When an interface-adjacent H interstitial at the coherent In0.5Ga0.5As/InP(001) heterointerface (d = 7.0 Å from interface 1 into InP, 1 P bond(s) for q = +1, 1 In bond(s) for q = -1) is calculated with r²SCAN (remark: one site in one model; one charge is only metastable; its depth differs with its charge; the same calculation in HSE06 missed its lab check), the (+1/0) charge transition level above the VBM of In0.5Ga0.5As is 0.88 eV, the (+1/-1) charge transition level above the VBM of In0.5Ga0.5As is 0.59 eV and the (0/-1) charge transition level above the VBM of In0.5Ga0.5As is 0.30 eV.

We ran r²SCAN on a Ga dangling bond (backed by two As and one O) with added S near the interface of Al2O3 on cation-terminated In0.5Ga0.5As(001) (0.4 Å into the In0.5Ga0.5As from interface 1, the upper cation-terminated (001) face of In0.5Ga0.5As against Al2O3) (remark: one site in one model; a lower structure may be missing; the passivant also bonds to other atoms; the same calculation in HSE06 missed its lab check) and found that its (+1/-1) charge transition level above the VBM of In0.5Ga0.5As is 0.10 eV.